1. monoclinic LaS4Tl5 in C2/m: HISS calculated band gap Eg 1.38 eV
2. Mg8N4H3F in R-3m: GGA-PBEsol calculated band gap Eg 0.56 eV
3. orthorhombic BiCaIO2(1 1 0) surface in Cmcm, slab thickness = 20.9 Å: r²SCAN calculated band gap Eg 3.41 eV
4. Cs5H4Br in C2/m, (100) surface, 13.2 Å film: HSEsol calculated band gap Eg 3.01 eV
5. monoclinic FFeO3Te(0 0 1) surface in P21/c, slab thickness = 6.2 Å: r²SCAN (remark: not the ground state) calculated band gap Eg 1.11 eV
6. orthorhombic InPoRb(0 0 1) surface in Cmcm, slab thickness = 8.3 Å: HSE06 calculated band gap Eg 0.98 eV
7. rhombohedral S2SrTl2 in R-3m: rVV10 calculated band gap Eg 1.45 eV
8. Sr2NiO3Cl in P4/nmm, (100) surface, 5.7 Å film: GGA-PBEsol calculated band gap Eg 0.00 eV
9. tetragonal Cu2MgMnS4(1 0 0) surface in I-42m, slab thickness = 5.3 Å: LDA calculated band gap Eg 0.00 eV
10. CoPd2Ni4 in R3m, (11-20) surface, 3.9 Å film: PBEsol+DMFT calculated band gap Eg 0.00 eV
11. In4AlPSb4 in Imm2, (100) surface, 8.9 Å film: HSE06 calculated band gap Eg 1.42 eV
12. Mo3Ti, (010) film, parent-cubic {110} orientation, with a thickness of about 9 Å: HSE06 calculated band gap Eg 0.00 eV